the reaction RuI2* → RuI* + I* on Ru/Si-terminated CsCl-type RuSi(110) by RPBE//rev-vdW-DF2 → activation barrier from the adsorbed reactant 0.62 eV
*CH3CCH → *CH3CC + *H on the Al/Ir-terminated IrAl(110) facet by RPBE//rev-vdW-DF2 → activation barrier from the adsorbed reactant 1.53 eV, energy of the transition state relative to the gas-phase reactant -0.29 eV